Simulation summary

KNbO$_3$ (perovskite), coherently strained (110) film, biaxial ε$_∥$ = 0%, R3m symmetry by r2SCAN+rVV10 (remark: not checked against measurements; one mode may be slightly unstable) => strain energy with respect to the stress-free structure -0.4 meV per formula unit, in-plane stress (σ$_{xx}$ + σ$_{yy}$)/2 (tensile positive) 0.2 GPa
Σ7(321)[-111] symmetric tilt GB of CsCl-type NiAl with Mn replacing Ni, with 3.26 solute atoms per square nanometre by DFT-PBEsol => Mn solute magnetic moment 2.85 μ_B
O-precovered Ru(0001) (10.1 O per nm²) with adsorbed RuCl2(CO)3, supercell area of 1.59 nm² by rev-vdW-DF2 => closest Cl(ads)–Ru(surf) contact 2.44 Å, longest intra-adsorbate Ru-C bond length 1.92 Å, longest intra-adsorbate C-O bond length 1.15 Å, longest intra-adsorbate Ru-Cl bond length 2.52 Å
wurtzite AlN with 16.7% Mg and 16.7% Si on the cation sublattice, biaxially strained (+1%) (0001) film, single Al$_{32}$Mg$_8$Si$_8$N$_{48}$ SQS, coherent polarization reversal through the layered hexagonal phase by DFT (LDA) (remark: the same calculation in r2SCAN+rVV10 missed its lab check; real films switch at far lower fields) => homogeneous-switching coercive field from the path's steepest slope, forward 32.9 MV/cm, intrinsic coercive field from the maximum slope of the switching path, backward 33.0 MV/cm
Cu-for-Ni substitution at the (101) twin boundary of MnP-structure NiSi, with 1.98 solute atoms per square nanometre by LAK + Landauer transport (remark: the same calculation in r2SCAN missed its lab check on pure metals' clean boundaries; a lower structure may exist; may not be converged) => segregation-induced change in GB specific resistance -0.54 fΩ m², AR 1.21 fΩ m², mean electron reflection probability 42.8 %, Landauer conductance divided by cross-sectional area 0.3539 ×10¹⁵ S/m²
low-density amorphous InGaZnO$_4$ (4.75 g/cm³), O atom (neighbours Ga at 1.87 Å (which has 4 O), Ga at 1.88 Å (4 O), Zn at 1.91 Å (4 O)), defect-free quenched configuration #5, spectral broadening 1 eV, measured ZnO peak used as the energy calibration standard by LAK with a full core hole on r2SCAN geometries (remark: such values missed their lab check; a learned potential made the glass) => leading-edge position of the O K-edge XAS at σ$_{abs}$ = 0.25 Mb 532.60 eV, centroid energy of the O K-edge absorption spectrum between 528 and 548 eV 538.63 eV, energy of the 1st of 2 peaks in the oxygen K-edge X-ray absorption spectrum 535.1 eV, O K-edge XAS peak position (peak 2 of 2) 537.7 eV
a-GaZnO (Ga:Zn = 1:1), O atom (bonded to 2 Ga and 2 Zn at 1.86 to 2.21 Å), quenched structure 5, no defects by HSE06 on r2SCAN geometries (remark: such values missed their lab check; a learned potential made the glass) => ¹⁷O C_Q 2.79 MHz
H/Au(100) with 8.9 H atoms nm⁻² adsorbed on the originally clean surface, removal of one surface atom as Au(g), 1.34 nm² slab cell by RPBE//r2SCAN+rVV10 (remark: not checked against measurements; an upper bound) => energy required for removal at the least strongly held site found, any ligands being taken from the surface 2.68 eV
Sn-O bond breaking by HF(aq) plus H$_3$O⁺(aq) in SnO modeled as a Sn(OH)-OSnOH cluster, explicit solvation by 3 extra waters, 1 molar etchant in preassociated form, bond from metal to entering group formed first by PBE0-D3(BJ)/SMD//B3LYP-D4 (remark: this method missed its lab check; rough, as its top isn't a saddle; the metal has fewer neighbors than in many solids, so may react far more easily than its film; the metal may hold too few waters; ωB97M-V's barriers on metals are below measured ones; forms with a further bridge, which can be much lower, were left out) => activation free energy at 25 °C (largest rise from the reactants or any earlier minimum) 40.7 kJ mol⁻¹, log10 of the Eyring rate constant per bond (s⁻¹) at 25 °C and 1 M preassociated etchant 5.7
O_i at the fcc Ir asymmetric Σ75 (3 -4 0)/(2 -11 10) GB (52.2° misorientation), site 120 of 132, sorted from most to least stable with an ML potential, 0.9 solute atoms nm⁻² by PBEsol + Landauer transport (remark: the same calculation in r2SCAN missed its lab check on pure metals' clean boundaries) => segregation-induced change in GB specific resistance 0.054 fΩ m², AR 0.626 fΩ m², 1 − T̄ for electrons incident from the (3 -4 0) grain (T̄ = mean transmission probability) 56.5 %, 1 − T̄ for electrons incident from the (2 -11 10) grain (T̄ = mean transmission probability) 55.8 %, Landauer conductance divided by cross-sectional area 0.8964 ×10¹⁵ S/m²
a-InZnO (In:Zn = 1:1), O atom (bonded to 1 In and 2 Zn at 1.89 to 2.11 Å), quenched structure 7, no defects by HSE06 on r2SCAN geometries (remark: such values missed their lab check; a learned potential made the glass) => ¹⁷O C_Q -4.67 MHz
I adatom on Rh(111) precovered with 6.0 Cl atoms per nm², slab cell with a surface area of 1.01 nm² by rev-vdW-DF2 (remark: this method missed its lab check on clean surfaces) => binding energy to the surface (negative if bound) -2.79 eV, ΔΔE_ads vs. clean surface (positive = weaker binding) 0.61 eV